Calculated properties

According to r2SCAN+rVV10, ZnGeAs2(110) (I-42d) on BeTe(110) (F-43m) has an ideal work of adhesion of 1.34 J/m2, a distance between the closest film and substrate atoms of 2.21 angstrom and an interface dipole potential step of 0.17 eV. At the r2SCAN+rVV10 level, a film of Ru(0001) on zinc blende-structured SiC(110) (remark: this method failed its lab check) shows a separation work of 4.00 J/m2, an adhesion work (no more than twice the surface energy of the metal) of 4.00 J/m2 and an angle of contact of 76 °. According to r2SCAN+rVV10, ScAlN2(010) (Pmc2_1) [wurtzite (10-10)] on CaF2(111) (Fm-3m) has an ideal work of separation (W_sep) of 0.91 J/m2, a shortest nearest-neighbor distance across the interface of 2.32 angstrom and an interface dipole barrier of 0.24 eV. At the r2SCAN+rVV10 level, a film of Cd(0001) on MoB(110) shows a separation work of 1.96 J/m2, an adhesion work (no more than twice the surface energy of the metal) of 0.92 J/m2, an angle of contact of 0 ° and an interfacial spacing d of 2.02 angstrom. According to r2SCAN+rVV10, I41/amd MoB(001) on C2/m TaSb2(001) has an ideal work of separation (W_sep) of 3.34 J/m2, a shortest nearest-neighbor distance across the interface of 2.21 angstrom and a work function of MoB minus that of TaSb2 of 0.96 eV. According to r2SCAN+rVV10, PbS(100) (Fm-3m) on BN(0001) (P6_3/mmc) has an ideal work of separation (W_sep) of 0.36 J/m2, a shortest nearest-neighbor distance across the interface of 3.47 angstrom and an interface dipole barrier of 0.27 eV. According to r2SCAN+rVV10, Hf(0001) on NiGe(210) (MnP structure) (remark: this method failed its lab check) has a separation work of 3.54 J/m2, an adhesion work (no more than twice the surface energy of the metal) of 3.54 J/m2 and an angle of contact of 51 °. According to r2SCAN+rVV10, NiB(010) (Cmcm) on ZrGe2(010) (Cmcm) has an ideal work of separation (W_sep) of 2.72 J/m2, a shortest nearest-neighbor distance across the interface of 2.51 angstrom and a work function of NiB minus that of ZrGe2 of 1.43 eV.